Calculated properties

With r2SCAN+rVV10//rev-vdW-DF2, we obtain for SiH2Cl2 on the Si-terminated PtSi(011) surface (axes b < a < c) with a precoverage of 15.8 Si per nm² (1.58 nm² cell) (remark: the same calculation in rev-vdW-DF2 missed its lab check on clean surfaces; the search may have missed a lower arrangement of the layer) an adsorbate binding energy (negative = attractive) of -0.43 eV and a ΔE_ads relative to the clean surface (positive = weaker adsorption) of -0.03 eV.
Calculations on CH3 on CO-precovered Rh(211) (9.4 CO/nm²) (1.07 nm² cell) with RPBE//rev-vdW-DF2 (remark: the same calculation in rev-vdW-DF2 missed its lab check on clean surfaces; the layer rearranges into a higher form than its reference, and a lower one may exist) yield an adsorbate binding energy (negative = attractive) of -0.59 eV and a ΔE_ads relative to the clean surface (positive = weaker adsorption) of 1.29 eV.
Calculations on the CH2CH2CH2CH2CH2CH2 ring adsorbed on Al/Ru-terminated RuAl(110) with optB88-vdW//rev-vdW-DF2 (remark: the same calculation in rev-vdW-DF2 missed its lab check) yield an adsorbate binding energy (negative = attractive) of -0.83 eV and a formation energy ΔEf with respect to gaseous CH4 and H2 of 3.00 eV.
With RPBE//rev-vdW-DF2, we obtain for Al(CH3CH(CH2)CH3)2(EtCp) adsorbed on Al-terminated Ni2Al3(10-11) (remark: the same calculation in rev-vdW-DF2 missed its lab check; an adsorbate's ring lies on the surface, and has nearly left its metal) an adsorbate binding energy (negative = attractive) of -0.19 eV and a formation energy w.r.t. Al(s) + CH4(g) + H2(g) of 14.30 eV.